Computed values

crystal & symmetry & system & theory & remark & result & experiment \\
\hline
Tl$_2$SiSe$_3$ & P$\bar{1}$, triclinic & neutral Se antisite on the Tl site (8-fold site), 36-atom cell & DFT (r2SCAN) & doubtful & calculated widest gap near the Fermi level 1.291 eV & undoped Tl2SiSe3 (phase not stated): band gap = 2.1 eV \\
CdZn$_4$S$_2$Se$_3$ & Imm2, orthorhombic & S-site I (next to 4 Zn), 1 in 6 & hybrid DFT (HSE06) & - & calculated widest gap near the Fermi level 2.011 eV; calculated gap between filled and empty levels 0.000 eV & - \\